Simulation summary

| Compound | Symmetry | Theory | DD-r2SCANH minimum direct gap minus fundamental gap [eV] |
|---|---|---|---|
| potassium metaphosphate | R3m | DD-r²SCANH | 0.10 |
| AlRb2S2I | Ama2 | DD-r²SCANH with spin-orbit coupling | 0.08 |
| BeNaAsO4 | I-4 | DD-r²SCANH with spin-orbit coupling | 0.28 |
| anti-Ruddlesden–Popper Ba4As2O | I4/mmm | DD-r²SCANH with spin-orbit coupling | 0.00 |
| Mg2BaP2 | Pnma | DD-r²SCANH with spin-orbit coupling | 0.00 |
| Bi3O4I | P4/mmm | DD-r²SCANH with spin-orbit coupling | 0.26 |
| LiAsSe2 | Pnma | DD-r²SCANH with spin-orbit coupling | 0.23 |
| chalcopyrite MgSiAs2 | I-42d | DD-r²SCANH with spin-orbit coupling | 0.00 |
| V2Zn3Pb3TeO14 | P321 | DD-r²SCANH with spin-orbit coupling | 0.55 |
| ScB3O6 | P63/m | DD-r²SCANH | 0.00 |
| Rb2Al2Se3S | P1 | DD-r²SCANH with spin-orbit coupling | 0.04 |
| distorted perovskite strontium hafnium sulfide | - | DD-r²SCANH with spin-orbit coupling | 0.00 |
| Rb2ThF6 | P-62m | DD-r²SCANH with spin-orbit coupling | 0.14 |
| barium calcium carbonate | R-3c | DD-r²SCANH with spin-orbit coupling | 0.00 |
| defect chalcopyrite ZnGa2Se4 | I-4 | DD-r²SCANH with spin-orbit coupling | 0.00 |
| AgCsBr2 | Cmcm | DD-r²SCANH with spin-orbit coupling | 0.39 |